With r²SCAN+rVV10, we obtain for the band of the O-H stretch of OH bonded to Si (one mode per cell) at the reacting site before the step O-MoOCl3* + H2O → O-MoOCl2(OH)* + HCl (earlier: MoOCl4 binds at O-H and loses Cl as HCl) on α-cristobalite SiO$_{2}$(101) slab bearing 4.9 single silanols (≡Si-OH) per square nanometer of surface (simulation cell of 1.6 nm²) (remark: not checked against measurements) an IR intensity per cell with the field normal to the surface of 9.6 km/mol.